First-principles data

Q: What does HSE06 on r2SCAN geometries give for an In atom (bonded to 4 O at 2.03 to 2.13 Å) in amorphous InGaZnO4 of low density (5.24 g/cm³) (defect-free, quenched sample 2) (remark: such values missed their lab check, which had only other elements; a learned potential made the glass)?
A: The quadrupole coupling C_Q of ¹¹⁵In is 235 MHz.

Task: estimate the transition-state theory on HSE06-D3(BJ)//r2SCAN+rVV10 result for the reaction C11H19O2* + H* → Hthd at a full inhibitor layer of 2,2,6,6-tetramethyl-3,5-heptanedione (enol) (bound by Hthd + OH* → C11H19O2* + H2O; 1.7 per nm²) on non-crystalline HfO₂ with 6.7 surface OH groups per square nanometer (cell footprint 1.19 nm²) (remark: r2SCAN+rVV10 missed its lab check on layers' densities and losses; one patch of a glass that a learned potential made).
Answer: Arrhenius activation energy of the forward reaction (250 °C) 1.27 eV, log10 of the rate constant of the forward reaction in s⁻¹ (250 °C) 0.7, log10 of the reverse rate constant in s⁻¹ (250 °C) 10.7, Arrhenius activation energy of desorption of the gaseous product (250 °C) 0.80 eV and log10 of the rate constant of desorption of the gaseous product in s⁻¹ (250 °C) 10.9

Q: What does r2SCAN ΔSCF on r2SCAN+rVV10 geometries give for a C atom (in C11H13Hf; bonded to H, 2 C and Hf; one of 9 alike) of reacted HfCp2Me2 (split into C11H13Hf (on Mo) and CH3 (on Mo)) on pristine Mo(110) (adsorbed at an areal density of 0.89/nm²) (remark: its lab check passed, but had no case like this; other products may be lower)?
A: The core-level C 1s binding energy (from the Fermi level, calibrated to one measured line) is 284.78 eV.

Task: estimate the rev-vdW-DF2//r2SCAN+rVV10 result for methoxo(methyl)bis(methylcyclopentadienyl)hafnium adsorbed on a full inhibitor layer of butylphosphonic acid (bound by BuPO3H2 + OH* → PC4H10O3* + H2O; 3.4 per nm²), less one molecule per cell, on amorphous SiO2 with 4.1 OH per nm² (1.45 nm² cell) (remark: not checked against measurements; a better pose may have been missed; one patch of a glass that a learned potential made; the slab has a lower form).
Answer: molecular adsorption energy (negative if bound) -0.84 eV

Task: estimate the r2SCAN result for H_i in a-Ga₂O₃ (+1 charge, hydroxyl H on an O linked to Ga at 1.86, 1.96 Å, next O at 1.69 Å from H) (remark: a learned potential made the glass; this method's wavenumbers just missed their lab check).
Answer: harmonic O-H stretch wavenumber 3116 cm-1, O-H bond length 0.994 Å and Bader charge of H 0.63 e

Task: estimate the PBEsol ΔSCF on r2SCAN+rVV10 geometries result for a Si atom (in ClH2Si; bonded to 2 H and Cl, and to O of the surface) of the adsorbed product of the step O-H* + SiH2Cl2 → O-SiH2Cl* + HCl on ZnO(0001) (wurtzite, hydroxylated, 5.6 bridging OH/nm²) (adsorbed at an areal density of 0.92/nm²) (remark: not checked against measurements; the slab has an unscreened polarization field; the product may have lower forms).
Answer: core-level Si 2p3/2 binding-energy shift (relative to Si bonded to 2 H and 2 Cl in gaseous SiH2Cl2) -3.48 eV

Q: What does PBEsol on HSE06 geometries give for Cu_Ti in anatase TiO₂ (charge +2, spin 5/2, about Cs symmetry, nucleus: O with 2 Ti at 1.92 to 1.95 Å and 1 Cu at 1.98 Å, 1.98 Å from the atom with the most spin, mean of 2 alike) (remark: a lower, rearranged state exists)?
A: The isotropic ¹⁷O hyperfine coupling a is -13.0 MHz, the axial ¹⁷O hyperfine coupling b (A∥ = a + 2b) is -4.41 MHz, the quadrupole coupling eQVzz/h of ¹⁷O is -4.19 MHz and the net spin on the atom (in its Voronoi cell) is 0.190 electrons.

Task: estimate the harmonic transition-state theory on rev-vdW-DF2 result for the reaction Ru(tmm)(CO)3* + O* → Ru(tmm)(CO)2* + CO2* on Ru(10-11) (tmm: trimethylenemethane) (remark: this method missed its lab check on barriers; only an estimate, as no saddle converged).
Answer: log10 of the forward rate constant in s⁻¹ (200 °C, per site at unit coverages) -6.5, log10 of the forward rate constant in s⁻¹ (300 °C, per site at unit coverages) -3.0, log10 of the forward rate constant in s⁻¹ (400 °C, per site at unit coverages) -0.5 and log10 of the backward rate constant in s⁻¹ (300 °C, per site at unit coverages) 0.7

Task: estimate the r2SCAN result for the Vac_O–Vac_Zr complex in monoclinic ZrO₂ (charge -2, on the O site with 3 Zr at 2.05 to 2.16 Å, atom: O with 2 Zr at 1.94 to 2.02 Å, 2.1 Å from the defect).
Answer: Bader charge of O (ground state) -1.21 e and change in the Bader charge of O (from the perfect crystal) 0.09 e

Task: estimate the CCSD(T)//ωB97X-D3(BJ) result for H⁻ production by DEA to gas-phase CrH₂ with CrH as the neutral fragment (remark: not checked against measurements).
Answer: thermochemical threshold energy at 0 K 1.42 eV

Task: estimate the RPBE//rev-vdW-DF2 result for the reaction Rh(CH3C(O)CHC(CH2)O)(acac)2* → Rh(acac)2* + CH3C(O)CHC(CH2)O* on Rh(111) precovered with 15.9 Si per nm² (1.57 nm² cell, acac: acetylacetonate) (remark: the saddle has no imaginary mode on a rigid slab; the saddle is mainly another motion than the bond's breaking; it binds differently on the clean surface; the clean surface's cell may differ in width).
Answer: energy of the transition state less that on the clean surface, both relative to the gas -0.97 eV

Q: What does HSE06-D3(BJ)//r2SCAN+rVV10 give for the etch step (*O)2(*SiF)SiF + HF(g) → (*O)2SiF2 + *SiHF (HF breaking the Si-Si dimer bond; O inserted in two of its back bonds) on (2×1)-reconstructed Si(100) surface with each dimer atom capped by a single F (computational cell spanning 1.18 nm² in the surface plane) (remark: not checked against measurements)?
A: The adsorption energy before reaction (negative if bound) is -0.22 eV and the reaction energy (from the separated reactants to the product) is -1.84 eV.

Q: What does r2SCAN+rVV10 give for a single Ru adatom on Cu(100) covered by one pseudomorphic Co layer (remark: not checked against measurements; the adatom is metastable, as it's lower once it enters or rearranges the surface; the added element's arrangement is assumed)?
A: The hopping diffusion barrier in the easiest direction is 0.737 eV and the barrier for exchange with a surface atom is 1.170 eV.

Q: What does transition-state theory on r2SCAN+rVV10 give for the reaction Mo(PhEt)2 → Mo(PhEt)* + PhEt* (Mo(PhEt)2 = bis(ethylbenzene)molybdenum) at a full inhibitor layer of aniline (bound by aniline → C6H6N* + ½ H2; 4.5 per nm²) on bare TiN(100) slab (supercell area 1.78 nm², p_gas = 10 Pa) (remark: not checked against measurements; a structure isn't fully relaxed; a surface atom is drawn up, over an unknown barrier; from a constrained structure, not a true saddle; its electronic state is in doubt; the final products' energy is unknown; with estimated vibrations)?
A: The log10 of the net rate per site in s⁻¹, ignoring competing reactions (150 °C) is -57.5, the log10 of the net rate per site in s⁻¹, ignoring competing reactions (250 °C) is -46.9 and the log10 of the net rate per site in s⁻¹, ignoring competing reactions (350 °C) is -39.6.

Task: estimate the RPBE ΔSCF on r2SCAN+rVV10 geometries result for a C atom (in CH3S; bonded to 3 H and S) of reacted MeSH (split into CH3S (on Ru) and H (on Ru)) on clean (110) surface of RuAl (adsorbed at an areal density of 1.00/nm²) (remark: its lab check passed, but had no case like this; other products may be lower).
Answer: core-level C 1s binding energy (from the Fermi level, calibrated to one measured line) 284.43 eV